We ran r2SCAN+D3(BJ) on magnesium orthosilicate in P-3m1, #164 and found that its static ε<sub>r</sub> is 7.2. In the lab, Mg2SiO4 (forsterite, Pnma) shows a static permittivity of 6.4 (293 K).
When beta-gallium oxide ((001) biaxial strain, ε<sub>∥</sub> = +2%, ε<sub>⊥</sub> = 0) is calculated with DFT (PBEsol), the static ε<sub>r</sub> is 12.4. Measurements on unstrained Ga2O3 (β, monoclinic, C2/m) find a static permittivity of 10.
We ran DFT (r2SCAN) on KCdSbBrCl5 in P1 and found that its static ε<sub>r</sub> is 12.2.
We ran DFT (r2SCAN) on Ba<sub>2</sub>BrGaO<sub>3</sub> in P4/nmm, #129 and found that its static ε<sub>r</sub> is 16.1.